Simulation summary

r2SCAN predicts that Mg7In2Ga in P3m1 has a Bader partial charge averaged over Mg sites of 1.40 e, a Bader partial charge averaged over In sites of -3.21 e and a Bader partial charge averaged over Ga sites of -3.42 e.
r2SCAN gives LiAlMo2O8 in P-1 a Bader partial charge averaged over Li sites of 0.92 e, a Bader partial charge averaged over Al sites of 2.61 e, a Bader partial charge averaged over Mo sites of 2.78 e and a Bader partial charge averaged over O sites of -1.14 e.